Simulation summary

We ran r²SCAN on NbO2 in I41/amd and found that its lattice constant a is 4.014 Å, its lattice constant c is 8.800 Å, its density is 5.851 g/cm³, its mean distance to the nearest neighbour is 2.008 Å, its shortest distance from Nb to its first shell of neighbours is 2.008 Å and its longest distance from Nb to its first shell of neighbours is 2.149 Å. In experiments on NbO2 (I41/a), the density is 5.9 g/cm³ (single crystal, 293 K). We ran GGA-PBEsol on Hf2VN3 in P21/m (no spin) and found that its lattice constant a is 5.347 Å, its lattice constant b is 3.106 Å, its lattice constant c is 7.564 Å, its density is 11.89 g/cm³ and its mean distance to the nearest neighbour is 2.142 Å. When Bi4PO4Cl in C2/m is calculated with GGA-PBE, the lattice constant a is 12.61 Å, the lattice constant b is 3.885 Å, the lattice constant c is 8.144 Å, the density is 8.219 g/cm³, the mean distance to the nearest neighbour is 2.403 Å and the β of the conventional cell is 101.9 °. When V2O3 in R-3m (+1.6% biaxial strain parallel to (0001)) is calculated with GGA-PBEsol, the lattice constant a is 6.120 Å, the lattice constant c is 8.383 Å, the density is 2.746 g/cm³, the mean distance to the nearest neighbour is 1.783 Å, the shortest distance from V to its first shell of neighbours is 1.783 Å and the longest distance from V to its first shell of neighbours is 1.783 Å. When unstrained V2O3 (corundum, R-3c) is measured, the density is 5.0216 g/cm³ (298 K, X-ray diffraction). When a two-dimensional crystal of Ge2SSe is calculated with GGA-PBE, the lattice constant a is 3.841 Å, the mean distance to the nearest neighbour is 2.468 Å, the height between the outermost atoms is 2.498 Å, the shortest distance from S to its first shell of neighbours is 2.400 Å and the longest distance from S to its first shell of neighbours is 2.520 Å. We ran DFT-LDA on PdNiGe2 in P2_1/m (-1.5% biaxial strain parallel to (001)) and found that its lattice constant a is 5.425 Å, its lattice constant b is 3.415 Å, its lattice constant c is 6.054 Å, its density is 9.192 g/cm³, its mean distance to the nearest neighbour is 2.361 Å and its shortest distance from Ni to its first shell of neighbours is 2.301 Å. When a two-dimensional crystal of NbOI2 is calculated with GGA-PBEsol (remark: doubtful), the lattice constant a is 3.891 Å and the mean distance to the nearest neighbour is 2.312 Å. We ran GGA-PBE on In3AlN4 in Pm (-1.5% uniaxial strain parallel to [010]) and found that its lattice constant a is 5.618 Å, its lattice constant b is 3.393 Å, its lattice constant c is 6.043 Å, its density is 6.162 g/cm³, its mean distance to the nearest neighbour is 2.034 Å and its shortest distance from In to its first shell of neighbours is 2.128 Å. When KLuAg8Sb4 in C2/m (at p = 4.5 GPa) is calculated with GGA-PBE, the lattice constant a is 16.18 Å, the lattice constant b is 4.543 Å, the lattice constant c is 8.375 Å, the density is 8.740 g/cm³, the mean distance to the nearest neighbour is 2.849 Å and the shortest distance from K to its first shell of neighbours is 3.209 Å. When LaAgTa2O7 in I-4m2 (-1% uniaxial strain parallel to [110]) is calculated with GGA-PBEsol, the lattice constant a is 3.867 Å, the lattice constant c is 21.28 Å, the density is 7.525 g/cm³, the mean distance to the nearest neighbour is 2.030 Å, the shortest distance from Ag to its first shell of neighbours is 2.314 Å and the longest distance from Ag to its first shell of neighbours is 2.314 Å. When W2MoO9 in Cmmm (+1.5% biaxial strain parallel to (100)) is calculated with GGA-PBEsol, the lattice constant a is 7.349 Å, the lattice constant b is 12.96 Å, the lattice constant c is 3.849 Å, the density is 5.506 g/cm³, the mean distance to the nearest neighbour is 1.908 Å and the shortest distance from O to its first shell of neighbours is 1.894 Å. When In6SbAs5 in P3m1 (-2% uniaxial strain along [0001]) is calculated with r²SCAN, the lattice constant a is 4.395 Å, the lattice constant c is 21.03 Å, the density is 5.596 g/cm³, the mean distance to the nearest neighbour is 2.637 Å, the shortest distance from As to its first shell of neighbours is 2.610 Å and the longest distance from As to its first shell of neighbours is 2.663 Å.